First-principles data

When the (100) surface of Ra2AuO3 in Immm (7.7 Å film) is calculated with GGA-PBEsol, the computed energy band gap is 0.00 eV.
We ran PET-OMat-S (machine-learned potential) on BaFe2H6 in P6/mmm and found that its bulk modulus is 48 GPa.
When a neutral tellurium vacancy defect (site 2 of 2) in ordered Ba0.5Sr0.5Te in R3m (simulation box of 28 atoms) is calculated with r2SCAN meta-GGA, the mean radial displacement of the defect's first coordination shell (positive outward) is 0.084 angstrom and the maximum displacement of a host atom from its unrelaxed position is 0.094 angstrom.
We ran HSE12s on the (11-20) surface plane of Fe2PtNi in R-3m (7.8 Å thick) (remark: doubtful: it includes the strain energy of another functional's geometry) and found that its surface formation energy is 1.32 J m⁻².